Calculated properties

Ibam SiS2(010) on P63/mmc MoSe2(0001); r2SCAN+rVV10 with HSE06 band edges; VBM of the film relative to the substrate -1.58 eV; CBM of the film relative to the substrate 0.898 eV
P2/c InTaO<sub>4</sub>(110) on Cmc2<sub>1</sub> Cs<sub>2</sub>S<sub>3</sub>(010); r2SCAN+rVV10 with HSE06 band edges; VBM of the film relative to the substrate -3.30 eV; CBM of the film relative to the substrate -0.358 eV
Fm-3m CaF<sub>2</sub>(110) on R-3 Y<sub>6</sub>WO<sub>12</sub>(01-12); r2SCAN+rVV10 with HSE06 band edges; VBM of the film relative to the substrate -2.79 eV; CBM of the film relative to the substrate 2.29 eV
P-4m2 InGaSb<sub>2</sub>(100) [zincblende (110)] on P-43m Cu<sub>3</sub>TaSe<sub>4</sub>(110); r2SCAN+rVV10 with HSE06 band edges; VBM of the film relative to the substrate 0.958 eV; CBM of the film relative to the substrate -1.32 eV
F-43m AlAs(110) on Pnma Ca<sub>3</sub>SiO(100); r2SCAN+rVV10 with HSE06 band edges; VBM of the film relative to the substrate -1.07 eV; CBM of the film relative to the substrate 0.355 eV
P4/nmm LiOH(001) on Fd-3m C(100); r2SCAN+rVV10 with HSE06 band edges; VBM of the film relative to the substrate -0.308 eV; CBM of the film relative to the substrate 0.573 eV
Pm-3m SrZrO3(100) on Pm-3m BaSnO3(100); r2SCAN+rVV10 with HSE06 band edges; VBM of the film relative to the substrate 0.529 eV; CBM of the film relative to the substrate 2.79 eV
F-43m SiC(110) on Pnma YScO<sub>3</sub>(100); r2SCAN+rVV10 with HSE06 band edges; VBM of the film relative to the substrate 2.69 eV; CBM of the film relative to the substrate -1.39 eV
Im-3 IrP<sub>3</sub>(110) on F-43m TiPtGe(110); r2SCAN+rVV10 with HSE06 band edges; VBM of the film relative to the substrate 0.854 eV; CBM of the film relative to the substrate 0.0445 eV
Pnma Ca<sub>3</sub>SiO(110) on I4/mmm Bi<sub>2</sub>O<sub>2</sub>Se(112); r2SCAN+rVV10 with HSE06 band edges; VBM of the film relative to the substrate 1.72 eV; CBM of the film relative to the substrate 1.32 eV
Pbcn MgTe<sub>2</sub>O<sub>5</sub>(110) on P6<sub>3</sub>/mmc WSe<sub>2</sub>(0001); r2SCAN+rVV10 with HSE06 band edges; VBM of the film relative to the substrate -0.854 eV; CBM of the film relative to the substrate 1.00 eV
F-43m GaP(100) on P4<sub>1</sub>2<sub>1</sub>2 SiO<sub>2</sub>(001); r2SCAN+rVV10 with HSE06 band edges; VBM of the film relative to the substrate 3.41 eV; CBM of the film relative to the substrate -1.94 eV
Fd-3m Si(110) on P2<sub>1</sub>/c TaON(100); r2SCAN+rVV10 with HSE06 band edges; VBM of the film relative to the substrate 2.26 eV; CBM of the film relative to the substrate 0.301 eV
P-3m1 CaI2(0001) on P4mm BaTiO3(210); r2SCAN+rVV10 with HSE06 band edges; VBM of the film relative to the substrate -0.868 eV; CBM of the film relative to the substrate 0.127 eV
P-3m1 Ba<sub>5</sub>Nb<sub>4</sub>O<sub>15</sub>(0001) on P-3m1 BaMg<sub>2</sub>Sb<sub>2</sub>(0001); r2SCAN+rVV10 with HSE06 band edges; VBM of the film relative to the substrate -3.47 eV; CBM of the film relative to the substrate -0.538 eV
P63/mmc Al5C3N(0001) on P63mc ZnO(0001)B, fit 2; r2SCAN+rVV10 with HSE06 band edges; VBM of the film relative to the substrate 1.36 eV; CBM of the film relative to the substrate 1.14 eV
P6<sub>3</sub>/mmc BN(0001) on I4/mmm BaO<sub>2</sub>(110); r2SCAN+rVV10 with HSE06 band edges; VBM of the film relative to the substrate -1.69 eV; CBM of the film relative to the substrate -0.0325 eV
C2/c BiO<sub>2</sub>(100) on Cmce Bi<sub>2</sub>TeO<sub>6</sub>(010); r2SCAN+rVV10 with HSE06 band edges; VBM of the film relative to the substrate -0.188 eV; CBM of the film relative to the substrate -0.845 eV
P4mm BaTiO<sub>3</sub>(100) on I4mm Pb<sub>2</sub>ZrTiO<sub>6</sub>(110) [perovskite (100)]; r2SCAN+rVV10 with HSE06 band edges; VBM of the film relative to the substrate -0.565 eV
F-43m BN(111)B on C2/c ZnSiO<sub>3</sub>(100); r2SCAN+rVV10 with HSE06 band edges; VBM of the film relative to the substrate 3.92 eV; CBM of the film relative to the substrate 4.17 eV
F-43m CdSe(111)A on P6<sub>3</sub>/mmc WS<sub>2</sub>(0001); r2SCAN+rVV10 with HSE06 band edges; VBM of the film relative to the substrate 0.317 eV; CBM of the film relative to the substrate 0.203 eV
R-3m GaGeTe(0001) on Cccm SrGa<sub>2</sub>Te<sub>4</sub>(010); r2SCAN+rVV10 with HSE06 band edges; VBM of the film relative to the substrate -0.273 eV; CBM of the film relative to the substrate -0.316 eV
P42/nmc HgI2(001) on P21/c As2Se3(010); r2SCAN+rVV10 with HSE06 band edges; VBM of the film relative to the substrate -0.620 eV; CBM of the film relative to the substrate -0.815 eV
P63mc BeO(11-20) on I-42d SiO2(101); r2SCAN+rVV10 with HSE06 band edges; VBM of the film relative to the substrate 0.0295 eV; CBM of the film relative to the substrate 1.80 eV